First-principles data

r²SCAN, harmonic run on orthorhombic Be₃NiCo [Cmcm], element: Ni finished: lowest optical phonon at Γ (negative if imaginary) by r2SCAN = 163 cm⁻¹, highest phonon at Γ without the LO shift by r2SCAN = 621 cm⁻¹, lowest phonon among the waves that double the cell (negative if imaginary) by r2SCAN = 131 cm⁻¹, most imaginary phonon (negative, or 0 if there is none) by r2SCAN = 0 cm⁻¹, top of the phonon spectrum by r2SCAN = 622 cm⁻¹, mean phonon frequency by r2SCAN = 395 cm⁻¹
G0W0@r²SCAN run on hexagonal Mo₂LiTe₄F [P6₃/mmc], start: r²SCAN finished: least direct gap by G0W0 from r2SCAN = 1.45 eV, excess of the least direct gap over the band gap by G0W0 from r2SCAN = 0.13 eV
r²SCAN+rVV10 run on hexagonal Zn₂Ca₂Br [P6₃/mmc] finished: density = 3.81 g/cm³, energy above competing phases = 12 meV/atom, cohesive energy = 2.72 eV/atom, states at Fermi level = 0.41 per eV per atom
self-consistent phonons (a learned potential corrected by r²SCAN+rVV10, on DFT's structure as the potential relaxed it when warm) run on B1 thallium chloride, temperature: 300 finished: lowest static frequency in the superlattice at 300 K by SCPH in a potential corrected to r2SCAN = 9 cm⁻¹, static frequency of the softest mode that doubles the cell at 300 K by SCPH in a potential corrected to r2SCAN = 10 cm⁻¹, static frequency of the lowest optical mode at Γ at 300 K by SCPH in a potential corrected to r2SCAN = 78 cm⁻¹, static frequency of the lowest optical mode at Γ, if it's polar, at 300 K by SCPH in a potential corrected to r2SCAN = 78 cm⁻¹, anharmonicity σ at 300 K by SCPH as relaxed by a learned potential corrected to r2SCAN+rVV10 = 0.46, vibrational free energy at 300 K by SCPH in a potential corrected to r2SCAN = -97.4 meV per atom